{"formula": "Mn2Ni3Ga", "sg": "P-3m1", "xc": "r2SCAN meta-GGA", "energy of formation [eV per atom]": -0.2}
{"formula": "ZnNiSb2S5", "sg": "P21/c", "xc": "r2SCAN+rVV10", "density [g/cm³]": 4.50, "energy above competing phases [meV/atom]": 57, "cohesive energy [eV/atom]": 3.51}
{"formula": "ZrMo2O7", "sg": "Pc, no. 7", "xc": "r2SCAN+rVV10", "volume [Å³ per atom]": 12}
{"formula": "W26S53", "sg": "P1", "xc": "r2SCAN+D4", "depth of a free layer's highest filled level below the vacuum's [eV]": 5.91, "step in the vacuum level across a free layer [eV]": 0.13, "calculated excess of a free layer's band gap over the crystal's [eV]": 0.52, "net moment of a free layer [μB per nm²]": 0, "exfoliation energy [meV/Å²]": 16.8}